Formula & Space group & Case & Theory & Remark & Substitution energy [eV] \\
\hline
Sn$_2$Ti$_4$CP & P$\bar{3}$m1 & nitrogen atom occupying a carbon lattice site ($\mathrm{N_{C}}$), substitution level 1/4 & GGA-PBEsol & - & -1.73 \\
Sr$_8$Sb$_5$Te & I$\bar{4}$ & calcium atom occupying a strontium lattice site ($\mathrm{Ca_{Sr}}$) (site 1 of 2), substitution level 1/16 & DFT-LDA & doubtful: it includes the strain energy of another functional's geometry & 0.18 \\